| Crystal | Symmetry | Case | Theory | Remark | Result |
|---|---|---|---|---|---|
| a bilayer of WSSe (S-W-Se from the bottom) on MoSSe (Se-Mo-S from the bottom) midway between AbA BaB and AbA CbC stacking | - | sites lettered from the bottom, anions in capitals, strained to a common lattice | RPA@PBEsol on r2SCAN+rVV10 geometries | not checked against measurements; sensitive to the layer spacing, which this method didn't relax | ΔE relative to AbA BaB stacking 16.33 meV per unit cell |
| NH₃ on Cl-precovered Mo(110) (5.3 Cl/nm²) | - | surface cell area 1.12 nm² | optB88-vdW//rev-vdW-DF2 | the same calculation in rev-vdW-DF2 missed its lab check on clean surfaces | adsorption energy, with more negative values meaning stronger binding -0.96 eV; E_ads − E_ads(clean surface), positive if weaker 0.15 eV |
| Si(100)-(2×1), with one NH2 and one H on each dimer, and every NH2 on the same side of the row | - | O atom (in C5H8O2; bonded to C, and to Si of the surface; accepting an H bond from O) of reacted acetylacetone (enol) (inserted into a surface Si-Si bond), coverage 0.85 per nm² | HSE06 ΔSCF on r2SCAN+rVV10 geometries | other products may be lower | O 1s binding energy (referenced to the vacuum level of the adsorbate-free surface, calibrated to one measured line) 535.85 eV |
| gaseous Cu(O2CH) | - | name: (formato)copper | ωB97X-D3(BJ) | - | Hirshfeld charge of the copper atom 0.49 e; Hirshfeld charge on the formato ligand -0.50 e |
| Ru(0001) with a 0.25 ML p(2×2) O overlayer in hcp hollow sites | - | reaction SiMe3(NMe2) → SiMe3* + NMe2* (dissociative adsorption), 1.01 nm² surface cell | r2SCAN+rVV10 | this method missed its lab check on barriers; a higher saddle may lie on the way | activation energy with respect to the adsorbed reactant 0.59 eV; energy of the transition state above the separated reactants -0.62 eV; barrier for the reverse reaction 1.23 eV; overall energy barrier (largest rise from any state to a later one) 0.59 eV |
| amorphous Si₃N₄ with areal densities of 4.3 × 10¹⁴ NH₂/cm² and 4.3 × 10¹⁴ NH/cm² | - | surface Si atom (bonded to 4 N, and to N of the adsorbate; 1.6 Å below the adsorbate-free surface's top heavy atom) beside the adsorbed product of the step N-H* + Hf(NMe2)4 → N-Hf(NMe2)3* + HNMe2, coverage 0.86 × 10¹⁴ cm⁻² | r2SCAN ΔSCF on r2SCAN+rVV10 geometries | its lab check passed, but had no case like this; one small patch, and a learned potential made the glass; the surface is metastable, as it has a lower form; the product may have lower forms | Si 2p3/2 binding energy (referenced to the vacuum level of the adsorbate-free surface, calibrated to one measured line) 105.28 eV; ΔBE(Si 2p3/2) vs. the substrate peak 0.04 eV; initial-state contribution to the Si 2p3/2 core-level shift relative to the substrate peak 0.18 eV; final-state (screening) contribution to the Si 2p3/2 binding energy shift from the substrate line -0.14 eV |
| gaseous SnMe3(nBu) | - | - | PBE0-D3(BJ) | - | dipole moment 0.23 D; HOMO energy level -7.17 eV; computed E_gap (HOMO-LUMO) 6.85 eV; vibrational zero-point energy 602.8 kJ/mol; molar entropy under standard conditions of pressure, 298 K 504 J/(mol K); harmonic frequency of the strongest IR band 776 1/cm |
| rutile-phase TiO₂ | - | (100) film strained 25% of the way to the lattice of IrO2, space group P42nm, the ideal rutile cell's axes, single domain at 0 K and fixed strain | GGA-PBEsol | the same calculation in r2SCAN+rVV10 missed its lab check; functionals disagree on whether it's polar; the cell is polar, so this may be a frozen ferroelectric's response; undoped rutile TiO2 comes out much too soft | large-signal out-of-plane permittivity over ±1 MV/cm 336; out-of-plane ΔP at 1 MV/cm 29.68 μC/cm²; energy-storage density W at 1 MV/cm normal to the film 14.90 J/cm³ |
| aqueous cleavage of the Si-Si bond of SiH2(OH)-SiH2PH2 (a cluster model of phosphorus-doped silicon) by HF2⁻ | - | associative attack at 1 molar etchant, with 3 more water molecules included explicitly | r2SCAN-D4/SMD//B3LYP-D4 | this method missed its lab check | Gibbs free energy of the reactant complex relative to the separated reactants at 25 °C 15.3 kJ/mol; ΔG‡(TS1) relative to separated reactants (Si–F formation + 2 H transfers, 25 °C) 49.7 kJ/mol; free energy of intermediate 1 (adduct) at 25 °C with respect to the separated reactants 34.8 kJ/mol; relative Gibbs free energy of transition state 2 at 25 °C (Si–Si bond cleavage and H transfer, separated reactants taken as zero) 65.4 kJ/mol; ΔG of the second intermediate vs. separated reactants (bond broken, new group bound to the center, 25 °C) 44.4 kJ/mol; ΔG of the product complex vs. separated reactants (25 °C) -95.0 kJ/mol |
| bare (111)-oriented copper surface | - | P atom (bonded to 3 H, and to Cu of the surface) of intact adsorbed PH3, coverage 1.14 × 10¹⁴ cm⁻² | r2SCAN ΔSCF on r2SCAN+rVV10 geometries | its lab check passed, but had no case like this | P 2p3/2 core-level binding energy (CLBE, Fermi-level reference, aligned to one measured peak) 131.02 eV |
| α-SiO₂(0001) (quartz, bare siloxane termination + 2.8 adsorbed HBr per nm²) | - | 1.44 nm² surface cell | HSE06//r2SCAN+rVV10 | a rebuilt layer, which a real surface needn't reach | vacuum-level shift ΔE_vac from the unmodified surface, with the slab-interior potential as reference -0.19 eV |
| conversion of adsorbed Mo(NH)(OH) to adsorbed Mo(H₂O)N on Mo/N-terminated β-Mo₂N(001) | - | - | r2SCAN+rVV10//rev-vdW-DF2 | this method puts whole depositions too far uphill | reaction energy relative to isolated adsorbed species, without coadsorbate interactions 1.53 eV |
| bare (001) face of TiSi₂ in the C54 structure (Strukturbericht notation) | - | MoO2Cl2 adsorbed on a full inhibitor layer of (dimethylamino)trimethylsilane (bound by SiMe3(NMe2) → SiC3H9* + C2H6N*; 1.3 per nm²), 1.57 nm² supercell | optB88-vdW//r2SCAN+rVV10 | not checked against measurements; the slab has a lower form | adsorption energy for molecular (undissociated) adsorption, negative if favorable -4.59 eV |
| amorphous indium-zinc oxide (1:3 In:Zn) | - | O atom (bonded to 4 Zn; 3.87 Å from the defect) at an O vacancy holding two H (charge +2; as one H on metal and a hydroxyl; the missing O was bonded to 2 In and 2 Zn; nearest metals Zn at 1.8 Å, Zn at 2.3 Å, In at 2.5 Å, In at 2.6 Å and Zn at 2.8 Å) | r²SCAN | such values missed their lab check; a learned potential made the glass | ¹⁷O NMR quadrupolar coupling parameter C_Q -1.83 MHz; EFG asymmetry parameter η 0.44 |
| wurtzite aluminium nitride | P6₃mc | Sn dopant on an Al site (Sn_Al), total magnetic moment 1 μB for q = 0 and 0 μB for q = -1 | DD-r2SCAN | one charge is never the lowest (negative U); such values missed their lab check | photon energy of vertical emission on electron capture at charge 0, if radiative 0.24 eV; vertical absorption energy for exciting an electron from the defect at charge -1 to the conduction band 3.06 eV; vertical emission energy for radiative capture of a hole by the defect in charge state -1 3.59 eV; vertical photoionization energy for hole emission from charge state 0 6.40 eV |
| reaction Ir(EtCp)(cod)* → Ir(cyclo[CCH2CH2CHCHCH2CH2CH])(EtCp)* + H* on Si-terminated IrSi(011) (axes b < a < c) | - | cod: 1,5-cyclooctadiene | RPBE//rev-vdW-DF2 | the barrier may be too low, as DFT didn't follow the whole path; the barrier may be far too high, as the path may not begin at the reactant's lowest pose | TS energy vs. gas-phase reactant 0.75 eV |